DFT results

## low-density amorphous InGaZnO4 (5.53 g/cm³), In atom (neighbours O at 2.04, 2.06, 2.18, 2.29 and 2.56 Å; nearest metal Zn at 3.03 Å; 2.84 Å from the defect) at an O vacancy holding one H (charge 0; as H on metal; the missing O was bonded to 3 In and 1 Ga; nearest metals Ga at 1.9 Å, In at 2.3 Å, In at 2.5 Å, In at 2.8 Å and In at 2.9 Å)
HSE06 on r2SCAN geometries results
remark: not checked against measurements; a learned potential made the glass; this method's Ga and In couplings were 30 to 70% too small in two measured radicals; the isotropic part lacks core polarization; this form is never the stable one in HSE06
isotropic hyperfine constant A_iso of ¹¹⁵In: 76.2 MHz
¹¹⁵In hyperfine interaction along the principal axis of weakest coupling: 65.0 MHz
second-strongest principal hyperfine coupling to the indium-115 nucleus: 67.6 MHz
principal value of A(¹¹⁵In) with the largest magnitude: 95.9 MHz

## perovskite cell of 8 CaTiO3 units with co-substitution of 2 Ca by La and 2 Ti by Al, one quasi-random cell, stress-free, space group P1
DFT (LDA) results
remark: not checked against measurements
calculated electronic band gap: 2.23 eV

## gaseous bis(ethylcyclopentadienyl)magnesium (Mg(EtCp)2), Mg atom (bonded to 10 C), isolated molecule
r2SCAN on r2SCAN+rVV10 geometries results
ground-state Bader charge of Mg: 1.65 e
QTAIM charge of Mg in the presence of the core hole, including the hole's charge: 2.08 e

## clean (110) surface of molybdenum, reaction BuNH2 → C4H10N* + H* (by N-H scission; BuNH2 = butylamine), 1.12 nm² cell
r2SCAN+rVV10 results
qB(reacting N, TS) from Bader charge analysis: -1.14 e
qB(reacting H, TS) from Bader charge analysis: 0.04 e

## hydrogen interstitial near the heterointerface of an amorphous HfO2 film on amorphous In3GaZn2O8, 0.1 Å into the amorphous HfO2 from interface 2, bonded to 1 O at charge +1, bonded to 1 Hf + 1 In at charge -1, Fermi level at the VBM of amorphous In3GaZn2O8, against H2 molecules
DFT-HSE06 results
remark: one site in one model; its depth differs with its charge; not checked against measurements
ΔHf (q = -1): 3.81 eV

## alpha-silicon nitride (P31c, #159), erbium atom occupying a silicon lattice site, on the 6c site with 4 N neighbours at a mean 1.74 Å, in the growth that favours it most, with chemical potentials relative to the elements of -3.09 eV for Er and -1.6 eV for Si
r2SCAN with HSE06 band edges results
remark: not converged with the cell's size; an unsure finite-size correction; the guest's 4f shell is frozen; not checked against measurements
formation energy at the VBM for charge state +3: 3.77 eV

## densified a-SiO2, one HF molecule
transition-state theory on r2SCAN on r2SCAN+rVV10 geometries results
remark: not checked against measurements; the glass is a bond-switching model; uncertain by an order of magnitude or more; a real film may be far more permeable; in some cells a lower path may be missing
median log10 gas permeability over 5 cells (mol·m⁻¹·s⁻¹·Pa⁻¹, dilute limit, 200 °C): -23.7
median log10 gas permeability over 5 cells (mol·m⁻¹·s⁻¹·Pa⁻¹, dilute limit, 400 °C): -21.2
median log10 gas permeability over 5 cells (mol·m⁻¹·s⁻¹·Pa⁻¹, dilute limit, 900 °C): -18.6

## amorphous Ga2O3 (a-Ga2O3), Ga atom (bonded to 5 O at 1.87 to 1.98 Å) (the higher in coupling of 2 such), defect-free, quenched sample 4
HSE06 on r2SCAN geometries results
remark: such values missed their lab check; a learned potential made the glass; the sign means little, as η is near 1
C_Q(⁷¹Ga): 15.8 MHz

## polar o-phase (Pca21) Hf0.5Zr0.5O2 (011) film with 8 layers of metal ions and vacuum on both sides, polar axis c, Hf and Zr in alternate planes, with 4 H2O taken up on each face per 37 Å² cell
r2SCAN+rVV10 results
remark: not checked against measurements
average bond length in cation layer 1 from the positive polar surface: 2.122 Å
average bond length in cation layer 2 from the positive polar surface: 2.138 Å
average bond length in cation layer 3 from the positive polar surface: 2.127 Å
average bond length in cation layer 4 from the positive polar surface: 2.128 Å
average bond length in cation layer 5 from the positive polar surface: 2.121 Å
average bond length in cation layer 6 from the positive polar surface: 2.132 Å

## amorphous In2O3 (a-In2O3), In atom (bonded to 6 O; 2.64 Å from the defect) at interstitial H (charge -1; as a hydroxyl; nearest metals In at 2.6 Å, In at 2.7 Å, In at 2.8 Å, In at 2.9 Å and In at 3.0 Å)
LAK on r2SCAN geometries results
remark: such values missed their lab check, which had only other elements; a learned potential made the glass; metals trap two of the electrons, and in HSE06 such forms are almost never as stable as charge +1; includes a lasting rearrangement of the glass
C_Q(¹¹⁵In): 172 MHz

## Si(110), with one H on each top Si atom, etch step (*Si)(*SiH)SiF2 + HF(g) → (*SiH)SiF3 + *SiH (HF breaking the Si-Si back bond; once the site has reacted with 1 HF), 1.25 nm² cell
HSE06-D3(BJ)//r2SCAN+rVV10 with a ωB97M-V cluster correction results
remark: r2SCAN+rVV10 missed its lab check on barriers; a higher saddle may lie on the way
energy barrier from the adsorbed reactants to the transition state: 1.43 eV
transition-state energy relative to the separated reactants: 1.19 eV
ΔE‡_rev: 3.22 eV

## monoclinic zirconia, nitrogen in an interstitial position, charge -2, spin 1/2, about C1 symmetry, nucleus: Zr with 7 O at 2.10 to 2.44 Å and 1 N at 2.17 Å, 2.17 Å from the atom with the most spin
DFT-HSE06 results
remark: this charge is never the stable one; the isotropic part is numerically unsure by about 3 MHz; the isotropic part lacks core polarization
smallest-magnitude principal value of the ⁹¹Zr hyperfine tensor: 4.03 MHz
⁹¹Zr hyperfine interaction tensor eigenvalue of second-largest magnitude: 8.41 MHz
zirconium-91 principal hyperfine coupling (largest in magnitude): 9.20 MHz

## TiN(111), with a full layer of NH in the places of the next N, reaction N-H* + HfCl4 → N-HfCl3* + HCl (first ligand exchange), 0.93 nm² cell
r2SCAN+rVV10 results
net charge of the reacting H atom from Bader analysis of the transition state: 0.40 e
net charge of the reacting Hf atom from Bader analysis of the transition state: 2.49 e
net charge of the reacting Cl atom from Bader analysis of the transition state: -0.53 e

## Al3Zr (I4/mmm), Cl on Al's site, the 4c Al site, D023 structure
LAK + defect scattering theory results
remark: not checked against measurements
direction-averaged residual resistivity per atomic percent in the dilute limit: 34.7 μΩ cm per at.%

## 2H-tungsten disulfide (P63/mmc, #194), gadolinium atom occupying a tungsten lattice site
DFT-HSE06 results
remark: not checked against measurements
maximum stable charge state: 0.00 e

## magnesium aluminate spinel (Fd-3m, #227), molybdenum atom occupying a magnesium lattice site
DFT-HSE06 results
dNN(Mo–O) at q = +1: 1.98 Å
Mo displacement from the ideal lattice site, charge state +1: 0.01 Å
dNN(Mo–O) at q = 0: 2.02 Å
Mo displacement from the ideal lattice site, charge state 0: 0.20 Å
dNN(Mo–O) at q = -1: 2.07 Å
Mo displacement from the ideal lattice site, charge state -1: 0.18 Å